DFT results

[r2SCAN+rVV10] antipolar orthorhombic (Pbca) Hf0.5Zr0.5O2 with S on 1.56% of the anion sites, stress-free, one quasi-random Hf16Zr16O63S cell: cell volume per cation = 33.56 Å³
[r2SCAN+rVV10] layered hexagonal (held flat) AlN with Y on 8.33% of the cation sites, clamped to the wurtzite phase's (0001) plane at -2% biaxial strain, one quasi-random Al44Y4N48 cell: cell volume per cation = 19.46 Å³, axial ratio = 1.504, average biaxial film stress σf (compressive negative) = -44.4 GPa
[r2SCAN+rVV10] polar orthorhombic (Pca21) HfO2 with Y on 6.25% of the cation sites and compensating vacancies on 1.56% of the O sites, (001) film at +1% biaxial strain, one quasi-random Hf30Y2O63 cell, uniform polarization reversal with the polar and spacer layers swapping roles: VTS per cation = 34.27 Å³, calculated energy gap (at the transition state) = 3.86 eV
[r2SCAN+rVV10] antipolar Pbca-HfO2 with 6.25% of the host cations replaced by gadolinium and 1.56% of the oxygen sites left vacant to compensate, 0% biaxial strain relative to the polar phase's (001) plane, lowest-energy orientation for this phase, one Hf30Gd2O63 SQS cell: cell volume per cation = 33.50 Å³, average biaxial film stress σf (compressive negative) = 0.9 GPa
[r2SCAN+rVV10] polar orthorhombic (Pca21) Hf0.5Zr0.5O2 with Mg on 6.25% of the cation sites and compensating vacancies on 3.12% of the O sites, (111) film at 0% biaxial strain, one quasi-random Hf15Zr15Mg2O62 cell, uniform polarization reversal with the polar and spacer layers swapping roles: VTS per cation = 33.44 Å³, calculated energy gap (at the transition state) = 4.31 eV
[r2SCAN+rVV10] GaN in the flat-layer P6_3/mmc-type hexagonal structure (planarity imposed), with Mg on 16.7% and Si on 16.7% of cation sites, εxx = εyy = -2% referred to the wurtzite phase's (0001) plane, one SQS realization, Ga32Mg8Si8N48: cell volume per cation = 21.96 Å³, axial ratio = 1.700, average biaxial film stress σf (compressive negative) = -24.5 GPa
[r2SCAN+rVV10] Hf0.25Zr0.75O2:Ga (Pca2₁, 6.25% cation-site substitution, 1.56% of O sites vacant for charge balance), stress-free, Zr23Hf7Ga2O63 SQS supercell, one configuration: cell volume per cation = 33.55 Å³, average anion off-centring along the polar direction, relative to the fluorite sites = 0.240 Å
[r2SCAN+rVV10] tetragonal (P42/nmc) HfO2 with Nd on 6.25% of the cation sites and compensating vacancies on 1.56% of the O sites, clamped to the polar phase's (001) plane at 0% biaxial strain, in its own lowest orientation, one quasi-random Hf30Nd2O63 cell (remark: the tetragonal cell is distorted, and is tetragonal only on average): cell volume per cation = 33.81 Å³, average biaxial film stress σf (compressive negative) = 2.0 GPa